Computed values

Within PBEsol, Ag2CoAl [P4/mmm] (at 4 GPa) (remark: doubtful) is found to have a density of states within about 0.2 eV of the Fermi energy of 0.568 states/eV per atom.
CsCl-type LiPb was studied in PBE, where its density of states within about 0.2 eV of the Fermi energy equals 0.358 states/eV per atom, its Fermi velocity averaged over the Fermi surface equals 13.53 10⁵ m/s, its Hill shear modulus equals 11.79 GPa, its polycrystalline Young's modulus (Hill) equals 31.60 GPa, its elastic stiffness coefficient c11 equals 44.23 GPa and its elastic stiffness coefficient c12 equals 27.28 GPa.
Within PBE, zinc blende TcN is found to have a density of states within about 0.2 eV of the Fermi energy of 0.619 states/eV per atom, a Fermi velocity averaged over the Fermi surface of 2.396 10⁵ m/s and a total energy with respect to the NiAs structure type of -22.25 meV/atom.
Within RPBE, ordered W0.5Mo0.5 [Cmmm] is found to have a density of states within about 0.2 eV of the Fermi energy of 0.537 states/eV per atom and a relative total energy (P4/mmm phase taken as zero) of 1.83 meV/atom.
3R-CaGe2 [R-3m] was studied in PBEsol, where its density of states within about 0.2 eV of the Fermi energy equals 0.180 states/eV per atom, its Fermi velocity averaged over the Fermi surface equals 4.577 10⁵ m/s, its Drude ħω_p (rms average over x, y and z) equals 2.255 eV, its intraband plasma frequency ωp (E ∥ ab) equals 1.962 eV, its free-carrier plasma energy in the c direction equals 2.748 eV and its directionally averaged resistivity–mean free path product equals 52.43 10⁻¹⁶ Ω m².
NbSiCSn [Pmm2] was studied in r2SCAN, where its density of states within about 0.2 eV of the Fermi energy equals 0.567 states/eV per atom and its Fermi velocity averaged over the Fermi surface equals 3.654 10⁵ m/s.
ordered Sn1.5Si0.5C [P3m1] ((0001) plane strained biaxially by -1.2%) was studied in rVV10, where its density of states within about 0.2 eV of the Fermi energy equals 0.269 states/eV per atom, its ΔE vs. the undeformed cell equals 3.651 meV/atom and its average in-plane normal stress (+ tensile, − compressive) equals -2.600 GPa.
A nanosheet of SnCuO2 was studied in PBE+D3 (remark: doubtful), where its density of states within about 0.2 eV of the Fermi energy equals 0.255 states/eV per atom.
Within PBEsol, In [C2/m] is found to have a density of states within about 0.2 eV of the Fermi energy of 0.511 states/eV per atom and a Fermi velocity averaged over the Fermi surface of 11.36 10⁵ m/s.
Within PW91, L12 Fe3Ni [Pm-3m] is found to have a density of states within about 0.2 eV of the Fermi energy of 1.369 states/eV per atom, a Fermi velocity averaged over the Fermi surface of 2.640 10⁵ m/s, a spin polarization near the Fermi level of 17.53 % and a largest local spin magnetic moment μ_spin of 1.825 μB.
ScBN2 [P-6m2] was studied in rVV10, where its density of states within about 0.2 eV of the Fermi energy equals 0.423 states/eV per atom and its Fermi velocity averaged over the Fermi surface equals 1.832 10⁵ m/s.
Fe6CoPt [Amm2] was studied in SCAN, where its density of states within about 0.2 eV of the Fermi energy equals 0.337 states/eV per atom, its spin polarization near the Fermi level equals -15.42 % and its largest local spin magnetic moment μ_spin equals 2.924 μB.
anti-rutile Ti2N was studied in PBE, where its density of states within about 0.2 eV of the Fermi energy equals 0.496 states/eV per atom.
Within r2SCAN, PtCo3SiGe3 [Pm] (remark: doubtful) is found to have a density of states within about 0.2 eV of the Fermi energy of 0.397 states/eV per atom.
Within PBEsol, IrPt7 [Cmmm] ((001) plane strained biaxially by -0.5%) is found to have a density of states within about 0.2 eV of the Fermi energy of 1.639 states/eV per atom, a ΔE vs. the undeformed cell of 0.744 meV/atom and an average in-plane normal stress (+ tensile, − compressive) of -1.632 GPa.
Within revTPSS, Ta2NbPN2 [Pm] is found to have a density of states within about 0.2 eV of the Fermi energy of 0.230 states/eV per atom.
Within TPSS, TiNb2CN2 [I4mm] is found to have a density of states within about 0.2 eV of the Fermi energy of 0.407 states/eV per atom.
Ti4HfCN4 [R3m] (uniaxially strained by +1% along [11-20]) was studied in PBE, where its density of states within about 0.2 eV of the Fermi energy equals 0.389 states/eV per atom, its ΔE vs. the undeformed cell equals 1.292 meV/atom and its uniaxial tensile stress (negative in compression) equals 4.175 GPa.
Within optB88-vdW, ordered Sn0.375Si0.125Ge0.5 [P-43m] ((001) biaxial strain, ε∥ = +2.4%, ε⊥ = 0) is found to have a density of states within about 0.2 eV of the Fermi energy of 0.031 states/eV per atom.
MoGeSi [I4mm] ((001) plane strained biaxially by +1.5%) was studied in PBEsol (remark: doubtful), where its density of states within about 0.2 eV of the Fermi energy equals 0.112 states/eV per atom.
Within PBEsol, SnCdSeTe [R3m] (on the lattice of SnZnSeTe) is found to have a density of states within about 0.2 eV of the Fermi energy of 0.251 states/eV per atom and a Fermi velocity averaged over the Fermi surface of 6.432 10⁵ m/s.
VAs [Pnma] (at the lattice parameters of FeAs) was studied in LDA, where its density of states within about 0.2 eV of the Fermi energy equals 0.444 states/eV per atom.
GeSi3C3Sn [P3m1] was studied in PBE, where its density of states within about 0.2 eV of the Fermi energy equals 0.149 states/eV per atom.
NiCu [C2/m] (uniaxially strained by -1.2% along [010]) was studied in LDA (remark: doubtful), where its density of states within about 0.2 eV of the Fermi energy equals 1.027 states/eV per atom.
CuBiO2 [P4mm] was studied in vdW-DF-cx, where its density of states within about 0.2 eV of the Fermi energy equals 0.180 states/eV per atom and its Fermi velocity averaged over the Fermi surface equals 5.384 10⁵ m/s.
Within PBE+U, YCu2Er [Fm-3m] is found to have a density of states within about 0.2 eV of the Fermi energy of 0.583 states/eV per atom, a Fermi velocity averaged over the Fermi surface of 4.912 10⁵ m/s, a spin polarization near the Fermi level of -5.20 % and a largest local spin magnetic moment μ_spin of 2.979 μB.
Within r2SCAN, GaVC2 [P3m1] (+3.6% biaxial strain in the (0001) plane, other dimensions held) is found to have a density of states within about 0.2 eV of the Fermi energy of 0.286 states/eV per atom.
PtNi5 [P2/m] was studied in r2SCAN, where its density of states within about 0.2 eV of the Fermi energy equals 1.161 states/eV per atom, its spin polarization near the Fermi level equals -71.89 % and its largest local spin magnetic moment μ_spin equals 0.828 μB.
Within LDA, PbSnSb2 [R3m] (at the lattice parameters of PbSnBi2) is found to have a density of states within about 0.2 eV of the Fermi energy of 0.582 states/eV per atom and a Fermi velocity averaged over the Fermi surface of 8.619 10⁵ m/s.
NbMoIr6 [P-6m2] was studied in vdW-DF2, where its density of states within about 0.2 eV of the Fermi energy equals 0.511 states/eV per atom.
Within PBEsol, TaZr3Si3Ge [Pm] (remark: doubtful: the cells may differ in a second way, such as a distortion that only some of them made, so their differences needn't come from the stated change) is found to have a density of states within about 0.2 eV of the Fermi energy of 0.397 states/eV per atom.
Within revPBE, Co2PtPdSi2 [P-4m2] (uniaxially strained by +1.5% along [001]) is found to have a density of states within about 0.2 eV of the Fermi energy of 0.523 states/eV per atom.